DFT results

RPBE run on atomic H adsorbed on Ru(0001), with a full layer of H in fcc hollows, coverage of 0.99 nm⁻² (remark: not checked against measurements) finished: adsorption energy, negative when adsorption is favourable = -1.92 eV, ΔE_ads relative to ½ H2(g) = 0.37 eV
ωB97M-V//r2SCAN+rVV10 run on EtSH adsorbed on fluorinated rutile TiO2(110), with 5.2 terminal F and 5.2 bridging F per nm², intact molecule, surface coverage 0.87 nm^-2 (remark: not checked against measurements; depends on the slab's thickness; the surface is metastable, as it has a lower form) finished: adsorption energy, negative when adsorption is favourable = -0.25 eV
ωB97M-V//r2SCAN+rVV10 run on GeH4 adsorbate on a hydroxylated α-Al2O3(0001) surface with a bridging OH coverage of 15.3 per nm², intact molecule, surface coverage 0.73 nm^-2 (remark: not checked against measurements) finished: adsorption energy, negative when adsorption is favourable = -0.32 eV
r2SCAN+rVV10//rev-vdW-DF2 run on CH3 adsorbed on the Mo(110) surface (remark: the same calculation in rev-vdW-DF2 missed its lab check) finished: surface binding energy of the adsorbate, Eb (negative if bound) = -2.65 eV, formation energy w.r.t. CH4(g) + H2(g) = -0.30 eV